| Compound | Symmetry | Theory | Result |
|---|---|---|---|
| YAuSi2 | Cmcm | r2SCAN meta-GGA | interband ε$_{2}$ at 0.5 eV 55; interband ε$_{2}$ at 0.75 eV 39; interband ε$_{2}$ at 1 eV 33; interband ε$_{2}$ at 1.25 eV 28; interband ε$_{2}$ at 1.5 eV 24; interband ε$_{2}$ at 2 eV 21 |
| RhPt$_{3}$Al | Cmcm, no. 63 | r2SCAN meta-GGA | interband ε$_{2}$ at 0.5 eV 87; interband ε$_{2}$ at 0.75 eV 69; interband ε$_{2}$ at 1 eV 56; interband ε$_{2}$ at 1.25 eV 49; interband ε$_{2}$ at 1.5 eV 41; interband ε$_{2}$ at 2 eV 30 |
| SrMg$_{3}$Rh | P2$_{1}$/m, no. 11 | r2SCAN meta-GGA | interband ε$_{2}$ at 0.5 eV 76; interband ε$_{2}$ at 0.75 eV 51; interband ε$_{2}$ at 1 eV 35; interband ε$_{2}$ at 1.25 eV 26; interband ε$_{2}$ at 1.5 eV 17; interband ε$_{2}$ at 2 eV 10 |
| Mg$_{8}$InSn$_{4}$ | Pm$\bar{3}$m, no. 221 | r2SCAN meta-GGA | interband ε$_{2}$ at 3 eV 23; interband ε$_{2}$ at 5 eV 3.0 |